First-principles data

LaY5N6 in C2/m, #12, Hf_Y defect (site 2 of 3), 1 in 20 / r2SCAN / a: 6.069 Å / cell parameter along the b axis: 10.51 Å / c-axis lattice parameter: 6.052 Å / average bond length at the dopant site (6 nearest neighbors): 2.309 Å / relative change in volume per atom: -1.129 %